{"formula": "MoSi2-type Au2Al", "xc": "LDA", "lattice constant a [Å]": 3.306, "lattice constant c [Å]": 8.743, "density [g/cm³]": 14.63, "mean distance to the nearest neighbour [Å]": 2.708, "shortest distance between two atoms [Å]": 2.708}
{"formula": "GeSiCSn", "sg": "P3m1, no. 156", "xc": "PBE", "lattice constant a [Å]": 3.750, "lattice constant c [Å]": 6.244, "density [g/cm³]": 5.054, "mean distance to the nearest neighbour [Å]": 2.120, "shortest distance between two atoms [Å]": 1.920}
{"formula": "ZrSeS", "case": "2D sheet", "xc": "PBE", "lattice constant a [Å]": 3.739, "mean distance to the nearest neighbour [Å]": 2.616, "height between the outermost atoms [Å]": 3.251, "mean distance from S to its 3 nearest neighbours [Å]": 2.577, "mean distance from Se to its 3 nearest neighbours [Å]": 2.703}
{"formula": "ordered Hf0.5Ti0.5N", "sg": "P2/m, no. 10", "xc": "PBE", "lattice constant a [Å]": 4.411, "lattice constant b [Å]": 4.418, "lattice constant c [Å]": 6.980}